DFT results

Ga4P2AsSb (R3m, #160), (11-20) surface, 10.2 Å film by PET-OMat-S (machine-learned potential) -> surface energy σ 0.49 J/m2
Li2TaNbO6 (R-3, #148), (11-20) surface, 7.7 Å film by GGA-PBEsol -> surface energy σ 1.23 J/m2
Sc2InGaN4 (P4/mmm, #123), (110) surface, 9.0 Å film by MACE-MPA-0 (machine-learned potential) -> surface energy σ 0.93 J/m2
Hf2ZrC3 (Immm, #71), (001) surface, 4.9 Å film by GGA-PBE (remark: doubtful: it includes the strain energy of another functional's geometry) -> surface energy σ 3.77 J/m2
Ti3Cr2N5 (C2/m, #12), (100) surface, 12.8 Å film by GGA-PBEsol -> surface energy σ 2.70 J/m2
LaSi (lanthanum monosilicide) (Cmcm, #63), (100) surface, 6.9 Å film by GGA-PBE -> surface energy σ 1.23 J/m2
Hf4ZrC5 (C2/m, #12), (110) surface, 12.3 Å film by r²SCAN (remark: doubtful: it includes the strain energy of another functional's geometry) -> surface energy σ 3.79 J/m2
HfO2 (hafnium oxide) (Pbca, #61), (001) surface, 10.1 Å film by GGA-PBEsol -> surface energy σ 1.83 J/m2
La2ScAlO6 (R-3, #148), (11-20) surface, 8.4 Å film by GGA-PBE -> surface energy σ 0.99 J/m2
TaSb2 (tantalum diantimonide) (C2/m, #12), (001) surface, 21.4 Å film by SevenNet-0 (machine-learned potential) -> surface energy σ 1.33 J/m2
face-centered cubic gold, (001) surface, 8.2 Å film by optB88-vdW -> surface energy σ 1.13 J/m2; vs measured: Au (fcc, Fm-3m): mean surface energy 1.4 J/m²
RuNiSi2 (P21, #4), (100) surface, 9.1 Å film by GGA-PBE (remark: doubtful: it includes the strain energy of another functional's geometry) -> surface energy σ 2.40 J/m2
NaLaO2 (sodium lanthanum oxide) (R-3m, #166), (11-20) surface, 7.3 Å film by MACE-MPA-0 (machine-learned potential) -> surface energy σ 0.97 J/m2
TiCo2Be (Fm-3m, #225), (110) surface, 5.9 Å film by MACE-MPA-0 (machine-learned potential) -> surface energy σ 2.27 J/m2
In2Ga2AlP5 (R3m), (11-20) surface, 4.0 Å film by GGA-PBEsol -> surface energy σ 0.62 J/m2
Pb2SeTe (R-3m, #166), (11-20) surface, 4.4 Å film by PET-MAD-S 1.6 (machine-learned potential) -> surface energy σ 0.22 J/m2